Relaxed structures from a DFT study of Al on Si's site next to S on O's site in SiO2 (P3221)

They can include metastable forms and reference structures, such as a clean host or a free molecule. Learned potentials proposed many of the starting structures, and made any amorphous part.

A periodic cell (AlO95SSi47, charge +1), relaxed in HSE06:
144
Lattice="-12.4556 4.3147 0 -2.4911 -12.9442 0 7.4733 4.3147 10.9336" pbc="T T T"
Si -3.737 -6.361 0.004
Si -11.12 -2.064 0.037
Si -6.144 -2.054 0.004
O -4.602 -10.409 0.634
O -7.208 2.441 0.631
O -10.171 -6.667 0.733
O -9.69 -1.759 0.703
O -4.73 -1.76 0.714
O -12.203 2.457 0.728
O -2.371 -6.222 0.84
O -12.731 -6.24 0.858
O -4.949 -6.787 0.976
O -7.543 -6.164 0.967
O -2.249 -2.571 1.075
O -7.212 -2.539 1.115
O -4.658 1.873 1.124
S -1.647 -11.638 1.154
O -12.234 -2.314 1.157
O -9.708 1.792 1.167
Si -3.57 -10.786 1.8
Si -11.33 -6.537 1.832
Si -8.62 -2.226 1.825
Si -3.642 -2.234 1.805
Si -6.125 2.072 1.772
Si -6.255 -6.549 1.873
Si -1.199 -6.499 1.902
Si -11.141 2.035 1.865
O -9.161 -3.581 2.508
O -6.572 0.726 2.537
O -1.56 0.788 2.495
O -11.617 -7.895 2.606
O -6.581 -7.93 2.627
O -4.154 -3.556 2.562
O 0.805 -3.598 2.633
O -1.437 -7.897 2.673
O -3.429 -9.575 2.817
O -11.104 -5.304 2.813
O -6.069 3.287 2.831
O -6.027 -5.36 2.935
O -8.449 -1.076 2.939
O -3.417 -1.049 2.88
O -1.15 -5.298 2.978
O 1.424 -1.097 2.955
Si -7.634 -8.618 3.634
Si -10.129 -4.259 3.597
Si -7.519 0.036 3.648
Si -2.513 0.065 3.597
Si -2.513 -8.556 3.67
Si -5.093 -4.266 3.659
Si -0.176 -4.26 3.734
Si -10.132 4.332 3.675
O -3.481 -7.421 4.249
O -8.601 -7.504 4.275
O -11.05 -3.162 4.315
O -8.486 1.123 4.344
O -3.477 1.154 4.285
O -6.023 -3.171 4.387
O 1.386 1.118 4.376
O -1.087 -3.155 4.49
O -9.238 -5.016 4.696
O -1.565 -0.59 4.723
O -4.166 -4.953 4.785
O 0.723 -5.005 4.842
O -6.575 -0.646 4.77
O -9.211 3.639 4.782
O -4.292 3.603 4.79
O -1.778 -9.342 4.863
Si -8.728 -6.365 5.41
Si -3.685 -6.346 5.431
Si -8.652 2.29 5.447
Si -3.72 2.255 5.44
Si 1.238 -6.383 5.492
Si -6.189 -2.026 5.504
Si -1.127 -1.915 5.522
Si 1.208 2.224 5.536
O -7.203 2.689 6.034
O -7.297 -6.108 6.103
O -2.303 -6.102 6.215
O -9.818 -1.792 6.23
O 0.313 -1.696 6.2
O -2.323 2.594 6.17
O -4.796 -1.831 6.328
O 2.616 2.504 6.253
O -4.805 -6.934 6.426
O -4.784 1.704 6.524
O -7.302 6.122 6.524
O 0.165 -6.94 6.56
O -7.313 -2.46 6.559
O 2.778 -2.515 6.601
O 0.11 1.693 6.601
O -2.202 -2.156 6.725
Si -6.198 -6.624 7.165
Si -6.223 2.082 7.157
Si -1.23 -6.626 7.299
Si -3.663 -2.34 7.335
Si -8.715 -2.242 7.317
Si 1.354 -2.243 7.313
Si -1.308 2.036 7.285
Si 3.762 2.047 7.292
O -6.93 0.749 7.697
O -3.83 -3.851 7.848
O -2 0.693 7.91
O -4.218 4.977 7.885
O -1.771 -7.979 7.987
O 3.312 -7.954 7.991
O 0.77 -3.597 7.965
O 3.333 0.664 7.988
O -5.941 -5.476 8.264
O -1.009 -5.487 8.419
O -6.036 3.138 8.36
O 3.933 3.188 8.415
O 3.878 -5.426 8.46
O 1.503 -1.145 8.485
O -1.093 3.103 8.467
O -3.771 -1.275 8.727
Si -4.937 -4.417 8.924
Si -7.656 0.106 8.99
Si -5.062 4.23 9.031
Si 2.421 -8.688 9.113
Si -0.068 -4.374 9.101
Si 2.426 0.003 9.14
Si -0.169 4.254 9.128
Si -2.637 -0.059 9.16
O -5.722 -3.094 9.332
O 3.873 -3.149 9.77
O 1.47 1.107 9.82
O -1.135 5.33 9.835
O 1.511 -7.615 9.893
O -1.023 -3.359 9.922
Al -5.306 -1.576 9.932
O -5.954 5.277 9.86
O -1.487 -0.788 9.991
O -6.478 -0.379 9.957
O -4.03 3.475 10.016
O 0.953 -5.052 10.143
O -3.556 0.859 10.102
O -4.175 -5.079 10.186
O 5.89 3.514 10.158
O 0.811 3.612 10.234
O 3.391 -0.621 10.27
Si 1.407 -6.383 10.918
Si -1.277 -2.114 10.894
Si 6.329 2.165 10.916
Si -1.198 6.514 10.927

A periodic cell (AlO95SSi47, net moment 1 μB), relaxed in HSE06:
144
Lattice="-12.4556 4.3147 0 -2.4911 -12.9442 0 7.4733 4.3147 10.9336" pbc="T T T"
Si -13.617 -6.352 0.047
Si -11.196 -2.052 0.046
Si -8.685 2.241 0.029
O -4.769 -10.422 0.666
O -2.295 -6.033 0.724
O -4.757 -1.845 0.698
O -12.241 2.637 0.652
O -12.209 -6.127 0.802
O -7.331 -6.076 0.829
O -9.773 -1.812 0.765
O -7.279 2.481 0.772
O -9.764 -7.113 0.882
O -2.276 -11.109 1.125
O -4.798 -6.785 1.078
O -7.255 -2.557 1.084
O -2.253 -2.497 1.101
O -9.791 1.808 1.118
O -4.764 1.812 1.067
O -12.276 -2.514 1.157
Si -11.086 -6.8 1.735
Si -3.719 -10.876 1.801
Si -1.254 -6.536 1.848
Si -8.646 -2.257 1.821
Si -3.674 -2.265 1.819
Si -6.157 2.039 1.838
Si -11.231 2.076 1.78
Si -6.185 -6.556 1.856
O -11.662 -8.123 2.435
O 0.636 -3.609 2.369
O -1.794 -7.912 2.495
O -9.109 -3.633 2.541
O -4.138 -3.632 2.537
O -1.699 0.699 2.508
O -6.62 -7.941 2.553
O -6.579 0.662 2.564
O -3.635 -9.721 2.927
O -10.661 -5.766 2.893
O -8.475 -1.116 2.938
O -3.556 -1.1 2.93
O -6.013 -5.419 2.985
O -1.102 -5.425 3.006
O 1.363 -1.168 2.983
O -5.997 3.199 2.952
Si -2.68 -8.636 3.633
Si -9.931 -4.526 3.57
Si -0.203 -4.216 3.613
Si -2.635 0.019 3.634
Si -10.1 4.239 3.624
Si -7.557 -8.642 3.662
Si -5.057 -4.318 3.672
Si -7.536 -0.026 3.668
S 0.861 -7.667 4.204
O -1.191 -3.098 4.24
O -8.475 1.093 4.337
O -3.59 1.126 4.312
O 1.469 1.083 4.305
O -8.5 -7.535 4.361
O -3.578 -7.55 4.403
O -5.991 -3.217 4.382
O -1.716 -9.372 4.703
O 0.8 -4.694 4.748
O -9.142 3.593 4.746
O -9.055 -5.006 4.816
O -4.119 -5.012 4.783
O -6.636 -0.722 4.808
O -1.715 -0.619 4.799
O -4.144 3.632 4.801
Si -1.211 -2.014 5.435
Si 1.289 2.228 5.426
Si -8.625 -6.412 5.509
Si -3.647 -6.372 5.505
Si -6.104 -2.07 5.512
Si -8.637 2.238 5.456
Si -3.68 2.243 5.471
Al 1.359 -5.96 5.727
O 0.249 -1.803 6.09
O 2.72 2.546 6.108
O -7.217 -6.166 6.23
O -2.21 -6.128 6.18
O -4.659 -1.77 6.159
O -9.464 -1.665 6.167
O -7.23 2.522 6.187
O -2.247 2.456 6.171
O -4.703 -6.804 6.645
O -2.204 -2.499 6.614
O 2.741 -2.543 6.557
O -4.743 1.783 6.591
O 0.245 1.76 6.564
O -7.258 6.093 6.571
O -7.079 -2.563 6.697
O 0.293 -6.659 6.862
Si 1.296 -2.294 7.216
Si -6.129 -6.57 7.348
Si -8.54 -2.25 7.32
Si -3.633 -2.24 7.31
Si -1.171 2.034 7.294
Si -6.159 2.065 7.303
Si 3.764 2.069 7.25
Si -1.198 -6.507 7.388
O 0.83 -3.71 7.853
O -9.142 -3.616 7.949
O 3.24 0.707 7.931
O -4.14 -3.596 8.017
O -6.639 0.712 8.029
O -1.692 -7.885 8.059
O -1.64 0.699 8.066
O -4.093 5.009 8.068
O -6.03 -5.383 8.432
O 1.417 -1.155 8.36
O -3.521 -1.088 8.436
O -6.012 3.24 8.399
O -1.039 3.221 8.375
O 3.902 3.233 8.352
O 4.049 -5.493 8.529
O -1.212 -5.315 8.492
Si -0.108 -4.283 9.047
Si 2.35 -8.6 9.051
Si -5.073 -4.294 9.134
Si 2.343 -0.029 9.052
Si -5.088 4.331 9.14
Si -0.127 4.311 9.133
Si -7.523 -0.006 9.171
Si -2.615 0.026 9.162
O -0.878 -3.022 9.666
O 1.411 -7.502 9.761
O -3.575 1.131 9.838
O 1.411 1.056 9.795
O -6.036 5.449 9.803
O -5.992 -3.192 9.866
O 3.961 -3.242 9.867
O -1.085 5.37 9.877
O 3.314 -0.71 10.143
O -4.138 -5.021 10.231
O 0.807 -4.981 10.18
O 0.816 3.585 10.222
O 5.743 3.644 10.189
O -1.739 -0.651 10.341
O -6.543 -0.64 10.288
O -4.201 3.633 10.29
Si 1.284 -6.353 10.882
Si -1.184 -2.055 10.902
Si 3.781 -2.038 10.921
Si 1.3 2.217 10.912
Si 6.265 2.305 10.904

A periodic cell (AlO95SSi47, charge -1), relaxed in HSE06:
144
Lattice="-12.4556 4.3147 0 -2.4911 -12.9442 0 7.4733 4.3147 10.9336" pbc="T T T"
Si -8.61 -6.384 0.027
Si -3.707 -6.33 -0.001
Si -1.221 -2.047 0.078
O -11.908 -5.998 0.605
O -4.766 -10.305 0.674
O -7.144 -6.127 0.653
O -2.254 -6.105 0.665
O -9.765 -1.811 0.708
O -4.79 -1.808 0.731
O -7.263 2.534 0.672
O -12.255 2.465 0.791
O -12.239 -2.57 1.117
O -7.274 -2.535 1.092
O -9.74 1.796 1.055
O -4.772 1.856 1.054
O -9.55 -6.87 1.238
O -4.698 -6.815 1.18
O -2.303 -2.468 1.2
S -2.099 -11.739 1.381
Si -11.049 -6.566 1.801
Si -6.151 -6.594 1.835
Si -1.213 -6.596 1.798
Si -8.684 -2.257 1.818
Si -11.123 2.019 1.842
Si -6.188 2.077 1.779
Si -3.86 -10.865 1.898
Si -3.753 -2.286 1.873
O -6.65 -7.963 2.523
O -11.607 -7.935 2.476
O -1.72 -7.936 2.526
O -4.215 -3.688 2.521
O -9.148 -3.612 2.545
O -11.557 0.62 2.518
O -6.644 0.7 2.486
O -2.233 0.899 2.588
O -1.051 -5.424 2.903
O -8.517 -1.087 2.916
O -6.061 3.215 2.913
O -3.694 -9.657 2.966
O -10.948 -5.482 3.009
O -6.086 -5.455 2.978
O 1.533 -1.197 3.001
O -3.707 -1.196 3.062
Si -7.58 -8.671 3.637
Si -2.65 -8.642 3.637
Si -0.081 -4.353 3.616
Si -7.559 0.003 3.619
Si -10.024 4.315 3.609
Si -5.139 -4.351 3.669
Si -10.039 -4.345 3.672
Si -2.817 -0.032 3.737
O -0.981 -3.209 4.303
O -8.484 1.1 4.347
O -8.485 -7.574 4.39
O -3.537 -7.522 4.377
O -10.985 -3.264 4.4
O -6.057 -3.23 4.367
O 1.504 1.043 4.41
O -1.63 -0.686 4.618
O -1.702 -9.381 4.716
O 0.819 -5.062 4.748
O -6.613 -0.7 4.718
O -3.752 0.878 4.678
O -4.154 3.506 4.708
O -9.039 3.649 4.708
O -9.055 -5.013 4.762
O -4.209 -5.031 4.797
Si -1.135 -2.017 5.379
Si -8.62 2.285 5.435
Si -8.632 -6.391 5.474
Si -3.698 -6.389 5.498
Si 1.31 -6.403 5.487
Si -6.163 -2.054 5.47
Si 1.309 2.235 5.464
Si -3.723 2.217 5.573
O 0.27 -1.717 6.11
O -7.203 2.558 6.148
O -7.219 -6.143 6.195
O -2.274 -6.104 6.19
O -9.748 -1.796 6.222
O -4.74 -1.824 6.185
O -2.251 2.475 6.175
O 2.708 2.56 6.202
O -2.21 -2.463 6.485
O 2.741 -2.469 6.54
O -4.752 -6.913 6.602
O 0.219 -6.854 6.583
O -7.254 -2.467 6.575
O 0.238 1.778 6.585
O -7.247 6.127 6.568
O -4.734 1.96 6.792
Si -3.619 -2.304 7.246
Si 1.316 -2.201 7.241
Si -6.162 -6.599 7.322
Si -1.195 -6.567 7.291
Si -8.651 -2.223 7.331
Si -1.18 2.033 7.3
Si 3.798 2.091 7.293
Si -6.228 2.128 7.356
O -3.977 -3.752 7.854
O 0.783 -3.559 7.927
O -1.666 -7.931 8.005
O -9.093 -3.605 8.036
O -1.652 0.676 8.027
O 3.33 0.73 8.02
O -6.739 0.751 7.986
O -4.215 5.017 8.056
O -5.978 -5.415 8.382
O -1.049 -5.392 8.383
O 3.901 -5.371 8.43
O -3.475 -1.174 8.395
O 1.457 -1.064 8.378
O -1.047 3.209 8.4
O 3.956 3.249 8.401
O -6.187 3.291 8.473
Si -5.021 -4.261 8.999
Si 2.405 -8.609 9.134
Si -0.116 -4.271 9.063
Si -2.589 -0.05 9.132
Si 2.369 0.039 9.116
Si -0.13 4.328 9.107
Si -7.652 0.081 9.151
Si -5.161 4.322 9.165
O -5.864 -3.02 9.471
O 3.802 -3.096 9.741
O 1.456 -7.501 9.813
O -1.054 -3.195 9.803
O -3.545 1.054 9.814
O 1.408 1.154 9.776
O -1.075 5.447 9.769
O -6.073 5.415 9.91
O -4.164 -4.961 10.193
O 0.839 -4.965 10.154
O -4.213 3.563 10.223
O -1.651 -0.705 10.271
O 3.25 -0.622 10.294
O -6.747 -0.47 10.32
O 5.782 3.612 10.267
O 0.786 3.652 10.253
Al -5.975 -1.924 10.801
Si 1.306 -6.314 10.895
Si -3.708 2.206 10.929
Si 1.271 2.272 10.929
Si -1.209 6.612 10.883

A periodic cell (AlO95SSi47, charge +1), relaxed in DD-r2SCAN (41.7% exact exchange):
144
Lattice="-12.2604 4.2471 0 -2.4521 -12.7414 0 7.3562 4.2471 10.7833" pbc="T T T"
Si -3.638 -6.232 0.002
Si -10.916 -1.987 0.036
Si -6.03 -2.005 0.005
O -4.501 -10.232 0.6
O -7.051 2.422 0.594
O -9.47 -1.727 0.653
O -4.602 -1.738 0.667
O -11.958 2.402 0.687
O -9.96 -6.546 0.762
O -12.515 -6.194 0.834
O -2.237 -6.083 0.751
O -7.332 -6.084 0.888
O -4.764 -6.693 1.037
S -1.609 -11.509 1.108
O -7.039 -2.517 1.141
O -2.159 -2.542 1.104
O -4.548 1.825 1.133
O -11.96 -2.303 1.191
O -9.502 1.751 1.183
Si -6.017 2.004 1.746
Si -3.51 -10.664 1.765
Si -11.14 -6.473 1.817
Si -8.463 -2.229 1.801
Si -3.57 -2.238 1.784
Si -10.942 1.968 1.843
Si -6.114 -6.491 1.852
Si -1.144 -6.426 1.861
O -9.045 -3.584 2.419
O -6.499 0.649 2.443
O -1.569 0.703 2.398
O -6.491 -7.879 2.54
O -11.421 -7.841 2.548
O -4.109 -3.57 2.475
O -1.455 -7.834 2.552
O 0.787 -3.602 2.559
O -3.382 -9.521 2.842
O -10.966 -5.271 2.828
O -3.395 -1.097 2.899
O -5.987 3.161 2.851
O -5.949 -5.345 2.954
O -1.133 -5.283 2.983
O -8.333 -1.126 2.95
O 1.397 -1.137 2.962
Si -9.992 -4.202 3.547
Si -2.498 0.049 3.544
Si -7.527 -8.501 3.586
Si -2.482 -8.443 3.608
Si -5.021 -4.222 3.612
Si -7.415 0.016 3.595
Si -9.972 4.244 3.637
Si -0.18 -4.208 3.686
O -8.473 -7.354 4.168
O -3.432 -7.292 4.151
O -10.886 -3.073 4.221
O -3.438 1.169 4.187
O -5.922 -3.097 4.299
O -8.357 1.128 4.255
O 1.373 1.132 4.282
O -1.078 -3.075 4.385
O -9.101 -4.905 4.666
O -4.091 -4.856 4.749
O -6.463 -0.605 4.728
O -1.551 -0.543 4.691
O -1.715 -9.147 4.815
O 0.71 -4.891 4.823
O -9.065 3.606 4.771
O -4.229 3.586 4.769
Si -8.553 -6.251 5.328
Si -3.583 -6.244 5.35
Si 1.257 -6.265 5.422
Si -6.05 -1.978 5.429
Si -1.079 -1.87 5.44
Si -3.627 2.239 5.364
Si -8.481 2.259 5.384
Si 1.247 2.219 5.451
O -7.025 2.626 5.938
O -7.104 -6.022 5.961
O -2.208 2.555 6.03
O -2.182 -6.028 6.079
O -9.586 -1.764 6.102
O 0.373 -1.678 6.069
O 2.672 2.471 6.115
O -4.646 -1.797 6.209
O -4.649 -6.838 6.381
O 0.248 -6.84 6.521
O -7.124 -2.426 6.509
O -4.633 1.678 6.481
O 0.196 1.692 6.544
O -7.099 6.012 6.478
O 2.798 -2.493 6.551
O -2.096 -2.148 6.667
Si -6.063 -6.549 7.058
Si -6.082 2.022 7.075
Si -1.169 -6.555 7.2
Si -3.56 -2.318 7.241
Si -8.537 -2.227 7.219
Si 1.361 -2.235 7.207
Si -1.24 1.997 7.169
Si 3.753 1.99 7.193
O -6.789 0.689 7.58
O -3.764 -3.814 7.741
O -1.936 0.651 7.741
O -4.154 4.855 7.737
O -1.733 -7.902 7.849
O 0.759 -3.586 7.814
O 3.274 0.613 7.841
O -8.991 -3.62 7.855
O -5.855 -5.426 8.175
O -1.005 -5.439 8.336
O -5.939 3.05 8.293
O 3.883 3.093 8.341
O 3.816 -5.366 8.373
O 1.461 -1.16 8.39
O -1.094 3.033 8.375
O -3.686 -1.26 8.619
Si -4.88 -4.343 8.805
Si -7.538 0.104 8.874
Si -5.005 4.188 8.911
Si 2.372 -8.536 8.995
Si -0.092 -4.294 8.969
Si -2.587 -0.024 9.012
Si 2.367 0.006 9.005
Si -0.179 4.193 9.004
O -5.658 -3.014 9.147
O 3.807 -3.055 9.599
O 1.428 1.135 9.636
O -5.901 5.281 9.646
O 1.463 -7.423 9.689
O -1.046 -3.234 9.701
O -1.123 5.305 9.653
Al -5.218 -1.536 9.794
O -1.465 -0.686 9.907
O -6.381 -0.347 9.863
O -3.514 0.937 9.874
O -4.001 3.523 9.967
O -4.139 -4.947 10.095
O 0.897 -4.904 10.065
O 5.77 3.536 10.101
O 0.77 3.592 10.141
O 3.306 -0.572 10.163
Si -1.229 -2.04 10.732
Si 1.389 -6.248 10.765
Si 6.242 2.166 10.77
Si -1.162 6.442 10.778

A periodic cell (AlO95SSi47, net moment 1 μB), relaxed in DD-r2SCAN (41.7% exact exchange):
144
Lattice="-12.2604 4.2471 0 -2.4521 -12.7414 0 7.3562 4.2471 10.7833" pbc="T T T"
Si -13.39 -6.235 0.033
Si -11.007 -2.004 0.033
Si -8.539 2.229 0.016
O -4.648 -10.253 0.61
O -4.638 -1.814 0.636
O -12.003 2.583 0.599
O -11.962 -6.049 0.73
O -7.133 -5.978 0.735
O -2.203 -5.934 0.657
O -9.569 -1.785 0.697
O -7.118 2.441 0.706
O -9.534 -6.989 0.933
O -2.194 -10.941 1.137
O -4.653 -6.698 1.106
O -7.09 -2.53 1.098
O -2.174 -2.461 1.106
O -9.591 1.765 1.128
O -4.641 1.781 1.089
O -12.034 -2.472 1.172
Si -10.896 -6.72 1.71
Si -11.04 2.015 1.745
Si -3.648 -10.728 1.764
Si -6.064 -6.482 1.815
Si -1.222 -6.448 1.811
Si -8.499 -2.258 1.783
Si -3.606 -2.253 1.781
Si -6.053 1.979 1.805
O 0.614 -3.593 2.303
O -11.497 -8.043 2.359
O -1.786 -7.816 2.42
O -8.999 -3.636 2.442
O -1.695 0.648 2.426
O -6.55 -7.861 2.458
O -4.096 -3.618 2.455
O -6.512 0.604 2.478
O -3.6 -9.606 2.907
O -10.557 -5.712 2.903
O -8.372 -1.158 2.93
O -3.528 -1.121 2.911
O -5.936 3.103 2.943
O -5.942 -5.38 2.968
O -1.114 -5.36 2.981
O 1.318 -1.187 2.958
Si -9.807 -4.465 3.516
Si -7.466 -8.511 3.597
Si -2.664 -8.499 3.572
Si -5.005 -4.254 3.61
Si -0.23 -4.143 3.555
Si -7.452 -0.037 3.608
Si -2.623 0.018 3.571
Si -9.967 4.168 3.562
S 0.824 -7.508 4.137
O -1.201 -3.005 4.136
O -8.38 1.1 4.231
O -3.561 1.146 4.205
O 1.42 1.099 4.196
O -8.389 -7.384 4.257
O -3.554 -7.393 4.295
O -5.928 -3.133 4.271
O -1.715 -9.19 4.666
O -4.078 -4.893 4.747
O 0.752 -4.569 4.712
O -9.025 3.568 4.705
O -8.931 -4.897 4.761
O -6.552 -0.672 4.765
O -1.715 -0.569 4.755
O -4.096 3.614 4.751
Si -1.189 -1.959 5.349
Si 1.279 2.208 5.34
Si -8.472 -6.293 5.421
Si -3.578 -6.252 5.42
Si -6.005 -2.021 5.423
Si -8.5 2.214 5.37
Si -3.609 2.229 5.382
Al 1.349 -5.816 5.669
O -2.127 -6.039 6.045
O 0.274 -1.764 5.969
O -4.554 -1.749 6.034
O -2.166 2.42 6.036
O 2.72 2.498 5.981
O -7.051 -6.065 6.091
O -9.282 -1.61 6.065
O -7.08 2.469 6.054
O -2.136 -2.468 6.538
O 2.726 -2.511 6.49
O 0.284 1.722 6.497
O -4.624 1.755 6.523
O -7.096 5.997 6.51
O -4.579 -6.703 6.585
O -6.94 -2.532 6.616
O 0.329 -6.557 6.801
Si 1.275 -2.276 7.108
Si 3.719 2.01 7.141
Si -6.02 -6.497 7.236
Si -8.4 -2.235 7.215
Si -3.571 -2.237 7.198
Si -6.054 2 7.19
Si -1.143 1.974 7.182
Si -1.167 -6.435 7.274
O 0.784 -3.684 7.711
O -9.028 -3.596 7.791
O 3.178 0.649 7.78
O -1.683 -7.814 7.895
O -4.101 -3.593 7.858
O -6.55 0.643 7.866
O -1.645 0.64 7.905
O -4.06 4.879 7.898
O -5.962 -5.351 8.349
O 1.367 -1.17 8.269
O -3.495 -1.122 8.347
O -5.953 3.138 8.312
O -1.05 3.124 8.29
O 3.812 3.141 8.264
O 3.968 -5.455 8.447
O -1.226 -5.275 8.392
Si 2.285 -8.468 8.917
Si -0.145 -4.222 8.914
Si 2.277 -0.025 8.919
Si -5.026 -4.231 8.999
Si -7.426 -0.011 9.036
Si -2.603 0.014 9.026
Si -0.156 4.243 8.995
Si -5.038 4.253 8.999
O -0.917 -2.957 9.491
O 1.362 -7.355 9.593
O 1.36 1.091 9.602
O -5.967 5.393 9.619
O -5.934 -3.102 9.673
O 3.878 -3.148 9.672
O -3.547 1.136 9.663
O -1.098 5.337 9.677
O 3.221 -0.658 10.044
O -4.103 -4.892 10.128
O 0.765 -4.869 10.063
O 0.767 3.575 10.121
O 5.639 3.624 10.069
O -6.46 -0.588 10.178
O -1.728 -0.613 10.216
O -4.154 3.608 10.164
Si 1.274 -6.234 10.727
Si -1.142 -2.004 10.741
Si 6.18 2.285 10.74
Si 3.738 -1.986 10.76
Si 1.289 2.206 10.751

A periodic cell (AlO95SSi47, charge -1), relaxed in DD-r2SCAN (41.7% exact exchange):
144
Lattice="-12.2604 4.2471 0 -2.4521 -12.7414 0 7.3562 4.2471 10.7833" pbc="T T T"
Si -8.461 -6.264 0.025
Si -10.995 -2.059 -0.001
Si -1.185 -1.998 0.077
O -4.652 -10.145 0.642
O -6.986 -6.037 0.606
O -2.179 -5.999 0.628
O -11.667 -5.91 0.57
O -7.103 2.515 0.626
O -9.568 -1.785 0.667
O -4.665 -1.767 0.687
O -12.01 2.405 0.741
O -12.009 -2.536 1.139
O -7.109 -2.495 1.115
O -9.527 1.753 1.086
O -4.658 1.822 1.077
O -4.582 -6.722 1.19
O -2.221 -2.434 1.219
O -9.353 -6.759 1.255
S -2.01 -11.554 1.366
Si -10.856 -6.486 1.782
Si -6.04 -6.52 1.804
Si -1.188 -6.517 1.776
Si -3.679 -2.272 1.845
Si -8.533 -2.249 1.795
Si -10.926 1.956 1.822
Si -6.084 2.027 1.755
Si -3.787 -10.731 1.863
O -11.42 -7.852 2.422
O -4.169 -3.671 2.444
O -6.574 0.651 2.408
O -6.565 -7.884 2.451
O -1.73 -7.853 2.454
O -9.018 -3.608 2.471
O -11.387 0.564 2.463
O -2.188 0.803 2.486
O -1.056 -5.382 2.907
O -8.407 -1.119 2.921
O -5.988 3.12 2.919
O -3.66 -9.571 2.971
O -10.803 -5.428 3.001
O -6.009 -5.413 2.963
O 1.498 -1.215 2.991
O -3.67 -1.222 3.056
Si -7.492 -8.526 3.59
Si -2.64 -8.518 3.589
Si -9.911 -4.272 3.622
Si -5.078 -4.289 3.612
Si -0.107 -4.285 3.574
Si -7.464 -0.003 3.57
Si -9.88 4.243 3.565
Si -2.8 -0.033 3.677
O -0.996 -3.113 4.197
O -8.391 -7.4 4.277
O -3.521 -7.384 4.286
O -10.838 -3.156 4.29
O -5.981 -3.152 4.27
O -8.376 1.109 4.261
O 1.464 1.054 4.331
O -3.727 0.94 4.535
O -1.646 -0.632 4.617
O -1.689 -9.196 4.687
O -8.95 -4.885 4.747
O 0.773 -4.931 4.743
O -6.514 -0.653 4.681
O -4.119 3.526 4.706
O -8.91 3.625 4.686
O -4.152 -4.92 4.754
Si -1.105 -1.967 5.309
Si -8.485 -6.265 5.399
Si -3.621 -6.272 5.42
Si 1.306 -6.276 5.417
Si -6.044 -2.006 5.39
Si 1.31 2.223 5.397
Si -8.465 2.262 5.368
Si -3.654 2.215 5.493
O 0.316 -1.695 5.988
O -2.171 2.433 6.05
O -7.032 2.511 6.026
O -7.051 -6.05 6.059
O -2.178 -6.019 6.054
O -9.541 -1.763 6.1
O -4.609 -1.804 6.061
O 2.723 2.526 6.086
O -2.116 -2.447 6.445
O 0.274 -6.758 6.539
O -7.087 -2.433 6.516
O 2.75 -2.433 6.499
O 0.285 1.762 6.542
O -7.076 6.026 6.527
O -4.622 -6.792 6.558
O -4.609 1.909 6.732
Si 1.309 -2.191 7.144
Si -6.052 -6.511 7.22
Si -1.157 -6.492 7.189
Si -3.54 -2.299 7.151
Si -8.494 -2.214 7.232
Si -1.15 1.985 7.201
Si 3.759 2.032 7.2
Si -6.108 2.063 7.251
O -3.932 -3.737 7.727
O 0.751 -3.544 7.787
O -6.652 0.692 7.832
O -1.662 -7.853 7.854
O -8.97 -3.593 7.888
O -1.644 0.628 7.882
O 3.257 0.671 7.871
O -4.167 4.904 7.91
O -5.924 -5.354 8.301
O -1.058 -5.35 8.301
O -3.434 -1.196 8.312
O 1.4 -1.083 8.298
O -1.069 3.129 8.321
O 3.874 3.151 8.337
O 3.827 -5.335 8.359
O -6.104 3.192 8.384
Si -4.976 -4.191 8.878
Si -0.144 -4.206 8.939
Si 2.349 -8.477 9.013
Si -2.567 -0.051 9.008
Si 2.306 0.034 8.991
Si -7.545 0.075 9.024
Si -5.103 4.253 9.037
Si -0.157 4.262 8.98
O -5.792 -2.927 9.296
O 1.414 -7.346 9.643
O -1.071 -3.11 9.635
O 3.732 -3.022 9.58
O 1.371 1.173 9.612
O -1.076 5.409 9.599
O -3.513 1.066 9.65
O -6.008 5.366 9.732
O -4.141 -4.843 10.097
O 0.8 -4.846 10.055
O -4.166 3.544 10.121
O 0.75 3.632 10.143
O -1.631 -0.653 10.161
O 3.181 -0.585 10.18
O -6.632 -0.414 10.199
O 5.681 3.599 10.168
Al -5.851 -1.86 10.636
Si 1.295 -6.195 10.748
Si -1.178 6.535 10.737
Si 3.722 -1.969 10.782
Si 1.267 2.261 10.78
